Simulation summary

Ti4TaN5 (C2/m) / r2SCAN / net spin moment: 0.00 μB/atom
Be9S10 (C2), temperature: 300 / Boltzmann equation in PET-MAD, on a structure that the potential relaxed and DFT didn't / average κL at 300 K (MLIP, BTE): 58.64 W/(m K) / lattice contribution to the thermal conductivity at 300 K, maximum over all directions (Boltzmann transport, machine-learnt potential): 69.99 W/(m K) / min. principal κL (300 K, BTE, MLIP): 38.38 W/(m K) / ratio of largest to smallest principal lattice thermal conductivity at 300 K from the phonon Boltzmann equation with a machine-learnt potential: 1.82 / mean lattice contribution to the thermal conductivity at 300 K with all elements monoisotopic (Boltzmann equation, machine-learnt potential): 61.78 W/(m K) / average fractional linewidth Γ/ω at T = 300 K from the phonon BTE with an ML potential: 0.37 %
Sc2S3 (Fddd) / TASK / theoretical bandgap energy: 1.87 eV; vs measured: band gap 2.8 eV
Ga3AlSb2As2 (P-4m2) / HSE06 / theoretical bandgap energy: 0.99 eV